{"formula": "NaF(001)–RuAl(110) interface", "xc": "r2SCAN+rVV10 with HSE06 band edges", "n-type Schottky barrier [eV]": 3.73}